Calculated properties

1. MnNiO2 (space group C2/m): PBEsol volumetric mass density 6.418 g/cc, mean nearest-neighbor separation 2.105 angstrom, unit-cell parameter a 5.238 angstrom, lattice parameter b 3.038 angstrom, length of lattice vector c 5.046 angstrom, angle between the a and c axes of the conventional cell 110.2 °